Calculated properties

According to r2SCAN meta-GGA, S diffusion along the Σ9 (114)[1-10] symmetric tilt grain boundary in fcc Rh (remark: this method missed its lab check) has a solute segregation energy from the preferred site in bulk rhodium (negative for binding) of -1.01 eV.

According to rev-vdW-DF2, a single niobium solute atom on a substitutional site 2.3 Å below the (111) surface of palladium has a height of the niobium atom over the uppermost atoms of the pristine surface of -2.18 Å, a Nb offset from the lattice site of 0.09 Å, a Nb–Pd nearest-neighbour distance of 2.70 Å, an atoms-in-molecules (AIM) charge of niobium of 1.52 e and a largest host-lattice atomic displacement u$_{max}$ of 0.04 Å.

According to r²SCAN+rVV10 with HSE06 band edges, a Pt$_{Al}$ center in AlSb has a 0–0 transition energy for electron capture starting from charge state 0 of 0.92 eV, a structural relaxation energy after a defect of charge 0 captures an electron of 0.15 eV, an average phonon energy ⟨ħω⟩ for electron trapping at a defect of charge 0 of 23 meV, a Huang–Rhys factor S (lower bound, electron capture, q = 0) of 6.3, a configuration-coordinate crossing-point barrier for electron capture by the 0 charge state of 1.01 eV and an emission bandwidth at 300 K for electron capture by a center of charge 0 of 0.21 eV.

According to r2SCAN meta-GGA, an O atom (of a hydroxyl; neighbours Zn at 1.88 Å (which has 4 O), Zn at 1.90 Å (3 O); H at 0.973 Å; 0.97 Å from the defect) at interstitial H (charge -1; as a hydroxyl; nearest metals Zn at 2.4 Å, Zn at 2.4 Å, Ga at 2.5 Å, Zn at 2.9 Å and Zn at 3.1 Å) in amorphous oxide of Ga and Zn in the atomic ratio 1:2 (remark: such values missed their lab check; a learned potential made the glass; metals trap two of the electrons, and in HSE06 such forms are almost never as stable as charge +1; includes a lasting rearrangement of the glass) has a ¹⁷O NMR quadrupolar coupling parameter C_Q of -6.42 MHz and a quadrupolar asymmetry of 0.78.

According to HSE06 on r²SCAN geometries, an O atom (bonded to 3 In; 3.92 Å from the defect) at an O vacancy holding one H (charge -1; as H on metal; the missing O was bonded to 2 In and 1 Ga; nearest metals Ga at 1.5 Å, In at 2.0 Å, In at 2.6 Å, In at 3.2 Å and Ga at 3.2 Å) in amorphous oxide of In and Ga in the atomic ratio 2:1 (remark: such values missed their lab check; a learned potential made the glass; it may ionize in a larger cell; metals trap two of the electrons, and in HSE06 such forms are almost never as stable as charge +1) has a ¹⁷O NMR quadrupolar coupling parameter C_Q of 6.06 MHz.

At the RPBE//r²SCAN+rVV10 level, the reaction In(en)* + 3 F* → In vacancy + InF3(en)(g) (en = ethylenediamine) at a top In atom (originally bonded to 3 O and 3 F) on fluorinated In$_{2}$O$_{3}$(111) surface of the bixbyite phase at a F coverage of 3.4 nm⁻² (1.78 nm² surface cell) (remark: not checked against measurements) shows an energy required for desorption of the etch product of 2.48 eV.

At the r2SCAN meta-GGA level, ZnSe (F-43m) with Ga on 3.12% of the Zn sites (6.9×10²⁰ cm⁻³) (periodic array of neutral dopants, at the undoped r2SCAN lattice, no spin-orbit coupling) (remark: not checked against measurements; its carriers are neither clearly free nor bound) shows a mag. moment/dopant of 0.78 μ_B, an on-site magnetic moment of gallium of 0.22 μ_B and a spin moment on the atoms adjacent to Ga of 0.27 μ_B.

According to LAK on r²SCAN geometries, a Zn atom (bonded to 4 O; 3.98 Å from the defect) at an O vacancy (charge +2; the missing O was bonded to 1 In and 2 Ga; nearest metals In at 2.3 Å, Ga at 2.3 Å, Ga at 2.4 Å, In at 2.9 Å and In at 3.4 Å) in amorphous 3:2:1 indium-gallium-zinc oxide (remark: such values missed their lab check; a learned potential made the glass; includes a lasting rearrangement of the glass) has a ⁶⁷Zn C_Q of 26.2 MHz.

According to HSE06 ΔSCF on r²SCAN+rVV10 geometries, a surface Si atom (bonded to 3 N, and to O of the adsorbate; 0.2 Å below the adsorbate-free surface's top heavy atom) beside reacted O2 (turned into HO2 (with H from the slab, on Si)) on β-Si3N4(0001) with 6.0 Si-H and 6.0 NH per nm² (adsorbed at a surface density of 0.67 × 10¹⁴ per cm²) (remark: its lab check passed, but had no case like this; other products may be lower) has a BE(Si 2p3/2) relative to E$_{vac}$ of the surface prior to adsorption (single-line experimental calibration) of 105.91 eV and a Si 2p3/2 binding energy shift relative to the substrate peak of 0.30 eV.

According to r²SCAN on HSE06 geometries, the v$_{O}$–Si$_{Hf}$ center in ordered Hf$_{0.5}$Zr$_{0.5}$O$_{2}$ (#7) (polar orthorhombic phase, Hf and Zr in alternate (001) planes, charge -1, spin 1/2, on the O site with 2 Hf and 1 Zr at a mean 2.11 Å, about C1 symmetry, nucleus: Si with 2 O at 1.72 to 1.73 Å, part of the defect and with the most spin) has a Voronoi spin population of the atom of 0.465 electrons.

According to r²SCAN+rVV10, the band of the bend of SiH bonded to three Si (2 modes per cell) at the reacting site after the step AsH3(g) → AsH2* + H* (at the two atoms of one dimer (bare Si and bare Si)) on clean 2×1-reconstructed Si$_{0.75}$Ge$_{0.25}$(001) surface (cell area 2.4 nm²) (remark: not checked against measurements; the product may have lower forms) has an absolute IR intensity A per cell (E-field perpendicular to the surface) of 0.1 km/mol.

According to HSE06 hybrid DFT, the Mg$_{Ga}$–C$_{O}$ center in β-Ga$_{2}$O$_{3}$ (charge 0, spin 1/2, on the O site with 3 Ga at a mean 1.91 Å and the Ga site with 6 O at a mean 2.00 Å, about C1 symmetry, nucleus: Ga with 3 O at 1.83 to 1.89 Å and 1 C at 1.93 Å, 1.93 Å from the atom with the most spin) (remark: the isotropic part lacks core polarization) has a ⁶⁹Ga principal hyperfine coupling constant (smallest in magnitude) of -81.1 MHz, a ⁶⁹Ga principal hyperfine coupling constant (second largest in magnitude) of -107 MHz and a largest-magnitude principal value of the ⁶⁹Ga hyperfine tensor of -113 MHz.

According to LC-ωPBE-D3(BJ)/SMD//B3LYP-D4 with no outer waters, the aqueous conversion of [Sr(SO4)(OH)(H2O)5]⁻ (capped trigonal prismatic, singlet, ligand bound by 1 sulfuryl O) to [Sr(SO4)(OH)(H2O)3]⁻ (trigonal prismatic, singlet, ligand bound by 2 sulfuryl O) (balanced by liquid water; ligand, in any protonation state: sulfate) (remark: not checked against measurements) has a ΔG°(25 °C) of 1.4 kJ mol⁻¹.

According to G0W0@ωB97X-D3(BJ)//ωB97X-D3(BJ), gaseous Zn(SiMe3)2 (name: bis(trimethylsilyl)zinc) (remark: not checked against measurements) has a binding energy of the occupied level numbered 2 from the HOMO, degenerate sets counted once of 10.2 eV, a binding energy of the occupied level numbered 3 from the HOMO, degenerate sets counted once of 10.6 eV, a binding energy of the occupied level numbered 4 from the HOMO, degenerate sets counted once of 13.5 eV, a binding energy of the occupied level numbered 5 from the HOMO, degenerate sets counted once of 14.2 eV, a binding energy of the occupied level numbered 6 from the HOMO, degenerate sets counted once of 15.1 eV and a binding energy of the occupied level numbered 7 from the HOMO, degenerate sets counted once of 15.2 eV.

At the r²SCAN+rVV10 level, the 8-formula-unit CaTiO$_{3}$ perovskite supercell with 4 Sr substituted for Ca and 4 Hf for Ti (SQS, no configurational averaging, zero stress, space group: P1) (remark: not checked against measurements) shows an average Hf bond length of 2.061 Å, a minimum Hf bond distance d$_{min}$ of 2.004 Å, an effective coordination number (ECoN) of Hf of 5.9, a maximum hafnium offset with respect to its site in the ideal structure of 0.11 Å and a maximum oxygen offset with respect to its site in the ideal structure of 0.62 Å.

At the HSE06 on r²SCAN geometries level, an O atom (bonded to 2 Ga and 2 Zn; 2.78 Å from the defect) at an O vacancy (charge 0; the missing O was bonded to 1 In and 2 Ga; nearest metals Ga at 1.8 Å, In at 1.8 Å, Ga at 2.8 Å, Ga at 3.3 Å and Zn at 3.3 Å) in amorphous 1:3:2 indium-gallium-zinc oxide (remark: such values missed their lab check; a learned potential made the glass) shows a ¹⁷O NMR quadrupolar coupling parameter C_Q of 2.84 MHz.

According to binary-encounter-Bethe (BEB) theory on G0W0 levels//ωB97X-D3(BJ), gaseous PH2(hmds) (name: (bis(trimethylsilyl)amino)phosphine) (remark: this method missed its lab check) has a total electron ionization (EI) cross-section maximum of 32.9 Å².

According to G0W0@ωB97X-D3(BJ)//ωB97X-D3(BJ), gaseous SnH3(OMe) (name: trihydrido(methoxo)tin) (remark: not checked against measurements) has a binding energy of the occupied level numbered 2 from the HOMO, degenerate sets counted once of 10.8 eV, a binding energy of the occupied level numbered 3 from the HOMO, degenerate sets counted once of 12.3 eV, a binding energy of the occupied level numbered 4 from the HOMO, degenerate sets counted once of 14.5 eV, a binding energy of the occupied level numbered 5 from the HOMO, degenerate sets counted once of 15.3 eV, a binding energy of the occupied level numbered 6 from the HOMO, degenerate sets counted once of 17.6 eV and a binding energy of the occupied level numbered 7 from the HOMO, degenerate sets counted once of 21.9 eV.

At the DD-PBE0 on HSE06 geometries level, the Mg$_{Ga}$–Cd$_{Ga}$ center in GaP (charge -1, spin 1/2, about Cs symmetry, nucleus: Cd with 4 P at 2.48 to 2.52 Å, part of the defect, 2.52 Å from the atom with the most spin) (remark: the isotropic part lacks core polarization) shows an isotropic hyperfine parameter a(¹¹¹Cd) of 110 MHz and a b(¹¹¹Cd) [A∥ = a + 2b] of -26.3 MHz.

At the transition-state theory on HSE06-D3(BJ)//r²SCAN+rVV10 with a ωB97M-V cluster correction level, the etch step (*O)SiF3 + F(g) → *O• + SiF4(g) (F• breaking the last Si-O back bond, from the Si side; once the site has reacted with 1 HF) on α-quartz SiO2(0001) with 9.7 F per nm² (1.44 nm² cell) (remark: r2SCAN+rVV10 missed its lab check on barriers; semilocal DFT tends to lower or remove radicals' barriers) shows a log10 of the reaction rate per free site (s⁻¹) from the gas at 1 Torr and 25 °C of -4.4, a log10 of the reaction rate per free site (s⁻¹) from the gas at 1 Torr and 250 °C of -0.8 and a log10 of the reaction rate per free site (s⁻¹) from the gas at 1 Torr and 600 °C of 1.2.

According to HSE06 hybrid DFT, a Ni$_{Ga}$ center in CuAu-I Ga$_{0.5}$Al$_{0.5}$As (ordered alloy, elemental reference states for all atomic chemical potentials) (remark: a hybrid suits this metal reservoir poorly; not checked against measurements) has a formation energy with the Fermi level at midgap of 1.16 eV, a stable charge state q at midgap E$_{F}$ of -1 e, a formation energy at the VBM for charge state 0 of 1.74 eV, a formation energy at the VBM for charge state -1 of 2.08 eV and a formation energy at the VBM for charge state -2 of 3.67 eV.

At the RPBE//r²SCAN+rVV10 level, the reaction OH* + EtOH → OEt* + H2O (surface group's replacement) on hydroxylated wurtzite ZnO(0001), with 5.6 bridging OH per nm² (1.08 nm² cell) (remark: not checked against measurements; the polar slab has an unscreened field; the product isn't quite the equation's) shows a ΔE$_{rxn}$ from the separated reactants to the separated products of 0.17 eV, an energy of reaction from isolated reactants to adsorbed products, before any product desorbs of -0.41 eV and a desorption energy of the gaseous product of 0.57 eV.

At the DFT (PBEsol) level, titanium-doped Hf$_{0.75}$Zr$_{0.25}$O$_{2}$ in the polar Pca2_1 phase, Ti on 6.25% of cation sites (stress-free, single Hf$_{23}$Zr$_{7}$Ti$_{2}$O$_{64}$ special quasirandom structure, collective polarization reversal through the Pbcm intermediate with oxygen crossing the cation planes) (remark: the same calculation in r2SCAN+rVV10 missed its lab check; real films switch at far lower fields) shows an E$_{c}$,int from the path's maximum slope, forward direction of 16.3 MV/cm and an intrinsic coercive field from the maximum slope of the switching path, backward of 16.2 MV/cm.

According to r²SCAN on HSE06 geometries, a Ca$_{Si}$ center in 4H-SiC (4H polytype, charge +1, spin 3/2, on the quasi-cubic site of Si, about Cs symmetry, nucleus: Si with 4 C at 1.86 to 1.89 Å, 1.86 Å from the atom with the most spin, mean of 6 alike) (remark: a state with opposed spins is lower; the ground state is unsure) has a Voronoi spin population of the atom of -0.001 electrons.